DFT results

HfZrTiS6 in P3m1, +0.75% axial strain in the [11-20] direction by rVV10 -> lattice parameter along the a axis 3.618 Å, unit-cell parameter c 17.35 Å, theoretical density 4.287 g cm⁻³, mean lateral strain ε$_{lat}$ -0.120 %